{"formula": "Rb2InBiI6", "sg": "#148", "case": "lattice parameters set to Cs2InBiI6 values", "xc": "revM06", "calculated band gap [eV]": 2.98}
{"formula": "Cu2CdSiS2TeSe", "sg": "P1", "xc": "DFT-HSE06", "calculated band gap [eV]": 1.69}